Simulation summary

Formula  Symmetry  System  Theory  Remark  Result
single vacancy at the (331) surface of face-centered cubic aluminum  -  ideal cut  RPBE  the same calculation in r2SCAN missed its lab check on pure metals' adatoms  migration barrier (along [-110]) 0.57 eV; migration barrier (across [-110]) 1.19 eV
the Si vacancy on Si/Zr-terminated CrB-type ZrSi(111)  -  ideal cut, lowest-energy termination  DFT-r2SCAN  this method missed its lab check on pure metals' adatoms; uses lower magnetic states in which it wasn't relaxed  migration barrier (along [1-10]) 3.20 eV; activation energy of diffusion, formation plus migration (along [1-10], stoichiometric crystal at 300 °C) 5.34 eV; migration barrier (across [1-10]) 3.39 eV; activation energy of diffusion, formation plus migration (across [1-10], stoichiometric crystal at 300 °C) 5.53 eV
tantalum  Im-3m  tungsten diffusion via vacancies, on Ta's site, paired with a vacancy of Ta  RPBE on r2SCAN geometries  not checked against measurements  migration barrier (in all three dimensions) 1.39 eV; top of the highest hop in which the guest moves (above the lowest guest-vacancy pair) 1.39 eV; solute-vacancy binding energy (positive if they attract) 0.10 eV
wurtzite GaN  P63mc  Co migration by the interstitial mechanism, path: the lowest for long-range travel within one plane, charge +2  DFT-r2SCAN  not checked against measurements  migration barrier 1.19 eV; migration volume (positive if pressure raises the barrier) 3.9 Å³
zirconium nitride  Fm-3m  silver diffusion via vacancies, on N's site, paired with a vacancy of N  optB86b-vdW on r2SCAN geometries  not checked against measurements; activation energies built on it missed their lab check  migration barrier (in all three dimensions) 3.29 eV; top of the highest hop in which the guest moves (above the lowest guest-vacancy pair) 2.57 eV
AlPt  P2_13  platinum vacancy defect  RPBE  the same calculation in r2SCAN missed its lab check on diffusion in compounds  migration barrier 2.09 eV; activation energy of diffusion, formation plus migration (stoichiometric crystal at 300 °C) 3.50 eV
purple plague  Fm-3m  Au_Al-V_Al pair  RPBE  the same calculation in r2SCAN missed its lab check on diffusion in compounds  migration barrier 0.77 eV; activation energy of diffusion, formation plus migration (stoichiometric crystal at 300 °C) 3.09 eV
single Zr vacancy on Zr3Al(100) (L12 structure, Al/Zr termination)  -  top atoms shifted to the lowest form found in the cut's own cell  DFT-PBEsol  the same calculation in r2SCAN missed its lab check on pure metals' adatoms  migration barrier 1.83 eV; activation energy of diffusion, formation plus migration (stoichiometric crystal at 300 °C) 3.29 eV
niobium  Im-3m  tungsten diffusion via vacancies, on Nb's site, paired with a vacancy of Nb  RPBE on r2SCAN geometries  not checked against measurements  migration barrier (in all three dimensions) 1.35 eV; top of the highest hop in which the guest moves (above the lowest guest-vacancy pair) 1.35 eV; solute-vacancy binding energy (positive if they attract) 0.08 eV
niobium trialuminide  I4/mmm  Nb_Al-V_Al pair, D022 structure  DFT-PBEsol  the same calculation in r2SCAN missed its lab check on diffusion in compounds  migration barrier (in the basal plane) 1.34 eV; activation energy of diffusion, formation plus migration (in the basal plane, stoichiometric crystal at 300 °C) 4.70 eV; migration barrier counted from the lowest metastable state on its path (in the basal plane) 0.57 eV; migration barrier (along c) 1.59 eV; activation energy of diffusion, formation plus migration (along c, stoichiometric crystal at 300 °C) 4.96 eV
IGZO  P2/m  migration of the boron interstitial, with its cations ordered, path: the lowest for long-range travel along one line, charge +3  DFT-PBEsol  not checked against measurements  migration barrier 1.22 eV
diffusion of the Mo vacancy along the coincidence interface of tetragonal MoSi2(110) with Ta-terminated WC-type TaN(0001)  -  matched at 4:9 surface cells, rotated by 0.1°, TaN strained by 2.8% and 2.5%  DFT-PBEsol  the same calculation in r2SCAN missed its lab check; an idealized interface  migration barrier (along [-111]) 3.70 eV; migration barrier (in the plane, perpendicular to [-111]) 3.70 eV; migration barrier in the easiest direction minus the bulk's -1.92 eV; migration barrier in the easiest direction minus the bulk's, plus the segregation energy -4.04 eV
indium phosphide  -  migration of the magnesium interstitial, path: the lowest for long-range travel, charge +2  DFT-HSE06  -  migration barrier 1.03 eV
Al3Pd2  P-3m1  palladium self-interstitial  RPBE  the same calculation in r2SCAN missed its lab check on diffusion in compounds  migration barrier (in the basal plane) 1.86 eV; activation energy of diffusion, formation plus migration (in the basal plane, stoichiometric crystal at 300 °C) 2.36 eV
nickel monoaluminide  Pm-3m  copper diffusion via vacancies, on Al's site, paired with a vacancy of Al  optB86b-vdW on r2SCAN geometries  not checked against measurements; activation energies built on it missed their lab check  migration barrier (in all three dimensions) 2.23 eV; top of the highest hop in which the guest moves (above the lowest guest-vacancy pair) 2.23 eV
rutile germanium dioxide  P4_2/mnm  diffusion of germanium-site titanium via germanium vacancies, path: the lowest for long-range travel along one line, charge -4  DFT-PBEsol  not checked against measurements  migration barrier 3.30 eV
Ta4N3  I4/mmm  Mo migration by the vacancy mechanism, an ordered alloy, on Ta's site, paired with a vacancy of Ta  PBEsol on r2SCAN geometries  not checked against measurements; activation energies built on it missed their lab check  migration barrier (within the (001) plane) 4.67 eV; upper bound on the migration barrier (in all three dimensions) 5.23 eV; top of the highest hop in which the guest moves (above the lowest guest-vacancy pair) 3.32 eV
Ta adatom on the Si-terminated (211) surface of CuAl2-type Ta2Si  -  top atoms shifted to the lowest form found in the cut's own cell  RPBE  the same calculation in r2SCAN missed its lab check on pure metals' adatoms; a lower path may exist; this form of the face wouldn't be stable in equilibrium  migration barrier (across [-111]) 2.20 eV; activation energy of diffusion, formation plus migration (across [-111], stoichiometric crystal at 300 °C) 2.95 eV
Al atom adsorbed on Al-terminated C15-Al2Sc(111)  -  ideal cut, lowest-energy termination  DFT-PBEsol  the same calculation in r2SCAN missed its lab check on pure metals' adatoms  migration barrier 0.92 eV; activation energy of diffusion, formation plus migration (stoichiometric crystal at 300 °C) 1.69 eV
CoSi2  Fm-3m  Ti migration by the interstitial mechanism  optB86b-vdW on r2SCAN geometries  not checked against measurements  migration barrier (in all three dimensions) 3.06 eV; solution energy at the highest saddle (against bulk Ti) 1.97 eV
Zr vacancy on Si-terminated C49 ZrSi2(021)  -  ideal cut  RPBE  the same calculation in r2SCAN missed its lab check on pure metals' adatoms; its lowest form is Si vacancy plus Si on Zr's site; a lower path may exist; a lower form of the defect may exist; may not be converged with the cell's size; another, rearranged cut of this plane is lower; this ideal face wouldn't be stable in equilibrium  migration barrier (along [100]) 2.91 eV; activation energy of diffusion, formation plus migration (along [100], stoichiometric crystal at 300 °C) 3.54 eV; migration barrier counted from the lowest metastable state on its path (along [100]) 2.26 eV; saddle-point energy relative to the unreconstructed defect (along [100]) 2.46 eV
Ti2CN  I41/amd  Si migration by the interstitial mechanism, an ordered alloy  RPBE on r2SCAN geometries  not checked against measurements  migration barrier (along [100]) 1.42 eV; migration barrier (in all three dimensions) 2.49 eV; solution energy at the highest saddle (against bulk Si) 7.95 eV
adsorbed Al atom on the mixed Al–Sc termination of L1_2-ordered Al3Sc(100)  -  ideal cut, lowest-energy termination  DFT-r2SCAN  this method missed its lab check on pure metals' adatoms  migration barrier 0.16 eV; activation energy of diffusion, formation plus migration (stoichiometric crystal at 300 °C) 1.48 eV
nickel monosilicide  Pnma  nickel vacancy defect  DFT-r2SCAN  this method missed its lab check on diffusion in compounds; a lower path may exist  migration barrier (along a) 2.54 eV; activation energy of diffusion, formation plus migration (along a, stoichiometric crystal at 300 °C) 3.88 eV; migration barrier (along b) 2.11 eV; activation energy of diffusion, formation plus migration (along b, stoichiometric crystal at 300 °C) 3.46 eV; migration barrier (along c) 2.54 eV; activation energy of diffusion, formation plus migration (along c, stoichiometric crystal at 300 °C) 3.88 eV